Computed values

[r2SCAN with HSE06 band edges] BeZnGe2As4 (I-42m), Zn vacancy: acceptor level (0/−) above E_v = 0.11 eV, acceptor level (0/−) below E_c = 0.36 eV, double acceptor level (−/2−) above E_v = 0.40 eV, double acceptor level (−/2−) below E_c = 0.06 eV
[r2SCAN with HSE06 band edges] CaCuSb (P6₃/mmc), Nd-for-Ca substitution (remark: 4f levels left out): donor level (+/0) above E_v = 0.12 eV, donor level (+/0) below E_c = 0.18 eV
[HSE] hafnium disulfide (Fd3̄m), Nb-for-Hf substitution: donor level (+/0) above E_v = 1.02 eV, donor level (+/0) below E_c = 0.41 eV, acceptor level (0/−) above E_v = 1.39 eV, acceptor level (0/−) below E_c = 0.04 eV
[r2SCAN with HSE06 band edges] YPS (Pnma), F-for-S substitution, site 4c at 0.01 0.25 0.32: donor level (+/0) above E_v = 0.89 eV, donor level (+/0) below E_c = 0.02 eV
[HSE] rocksaline MgMoN₂, missing N atom: donor level (+/0) above E_v = 0.20 eV, donor level (+/0) below E_c = 1.04 eV, acceptor level (0/−) above E_v = 0.56 eV, acceptor level (0/−) below E_c = 0.68 eV
[DD-RSH-CAM] Al₇BN₈ (Cm), missing N atom, site 2a at 0.42 0 0.67: acceptor level (0/−) above E_v = 5.08 eV, acceptor level (0/−) below E_c = 0.89 eV, double acceptor level (−/2−) above E_v = 5.74 eV, double acceptor level (−/2−) below E_c = 0.22 eV
[HSE] Ba2OTe (P4/nmm), interstitial Te (remark: further charges may be stable): double donor level (2+/+) above E_v = 0.46 eV, double donor level (2+/+) below E_c = 2.15 eV, donor level (+/0) above E_v = 0.58 eV, donor level (+/0) below E_c = 2.02 eV, transition level (0/2−) above E_v = 2.33 eV, transition level (0/2−) below E_c = 0.27 eV
[HSE] hafnium oxysulfide (P2₁3), Hf self-interstitial: donor level (+/0) above E_v = 3.31 eV, donor level (+/0) below E_c = 0.70 eV
[PBE0] rutile germanium dioxide (P4₂/mnm), pair made of an Al-for-Ge substitution and a Si-for-Ge substitution: acceptor level (0/−) above E_v = 0.79 eV
[HSE] ordered CaHf₀.₅Zr₀.₅O₃ (P2₁/c), Nb-for-Zr substitution: donor level (+/0) above E_v = 4.28 eV, donor level (+/0) below E_c = 1.58 eV, acceptor level (0/−) above E_v = 4.85 eV, acceptor level (0/−) below E_c = 1.00 eV, double acceptor level (−/2−) above E_v = 5.65 eV, double acceptor level (−/2−) below E_c = 0.21 eV
[r2SCAN+rVV10 with HSE06 band edges] ScInS₃ (Cmc2₁), Sn-for-In substitution: transition level (+/−) above E_v = 1.65 eV, transition level (+/−) below E_c = 1.02 eV
[r2SCAN+rVV10 with HSE06 band edges] barium hexachloroplatinate (C2/c), Fe-for-Pt substitution: donor level (+/0) above E_v = 0.62 eV, donor level (+/0) below E_c = 2.48 eV, acceptor level (0/−) above E_v = 1.37 eV, acceptor level (0/−) below E_c = 1.73 eV